{"compound": "Li7LaGe2", "space_group": "R-3m, No. 166", "method": "r2SCAN+rVV10", "net magnetization [μB/atom]": 0.00}
{"compound": "TaON", "space_group": "P4/nmm", "method": "r2SCAN meta-GGA", "net magnetization [μB/atom]": 0.00}
{"compound": "PtBrCl", "space_group": "Pmn2_1, No. 31", "method": "HSE06 hybrid DFT", "calculated Eg^dir [eV]": 2.77}
{"compound": "Fe5Ru4Ge3", "space_group": "I4/mmm, No. 139", "method": "r2SCAN meta-GGA", "largest atomic magnetic moment [Bohr magnetons]": 3.18, "magnetisation μ0M [T]": 1.13, "modulus of the electron spin polarization P(EF) [%]": 15, "magnetic energy difference ΔE = E_other − EFM (lowest-energy other order) [meV per magnetic atom]": 75}
{"compound": "Ba3Pb2Al2O10", "space_group": "P-3m1, No. 164", "method": "r2SCAN meta-GGA", "calculated Eg [eV]": 1.04}
{"compound": "AcTeF", "space_group": "P4/nmm, No. 129", "method": "r2SCAN+rVV10", "V/N [Å^3/atom]": 25.5}
{"compound": "aluminium hydroxide", "space_group": "Cm, No. 8", "experiment": "Al(OH)3 (P21/c): cohesive energy = 716.42 kcal/mol (enthalpy of atomisation at 298.15 K); Al(OH)3 (gibbsite (α), monoclinic, P21/c): density = 2.441 g/cm³", "method": "r2SCAN+rVV10", "ρ_calc [g cm⁻³]": 2.51, "energy above the convex hull of competing phases [meV per atom]": 22, "E_coh [eV/atom]": 4.66}
{"compound": "Ti2TaSi6", "space_group": "Cmcm", "method": "r2SCAN meta-GGA", "net magnetization [μB/atom]": 0.00}
{"compound": "LiYTe2", "space_group": "P3m1, No. 156", "method": "HSE06 hybrid DFT", "calculated Eg^dir [eV]": 3.00}
{"compound": "AuHg8", "space_group": "R-3m", "method": "r2SCAN meta-GGA", "net magnetization [μB/atom]": 0.00}
{"compound": "Y3S2F2", "space_group": "R-3m, No. 166", "method": "r2SCAN+rVV10", "heat of formation [eV/atom]": -2.90}
{"compound": "ZrCoGe", "space_group": "Pnma, No. 62", "method": "r2SCAN meta-GGA", "net magnetization [μB/atom]": 0.00}
{"compound": "K2Cu2GeS4", "space_group": "C222", "method": "r2SCAN+rVV10", "ρ_calc [g cm⁻³]": 3.42, "E_coh [eV/atom]": 3.69}
{"compound": "copper nitrate", "space_group": "P2_1/c, No. 14", "method": "r2SCAN meta-GGA", "calculated Eg [eV]": 1.65}
{"compound": "CrCuGa", "space_group": "P6_3/mmc, No. 194", "method": "r2SCAN meta-GGA", "heat of formation [eV/atom]": -0.10}
{"compound": "Al2AsP", "space_group": "I-42d", "method": "HSE06 hybrid DFT", "heat of formation [eV/atom]": -0.67}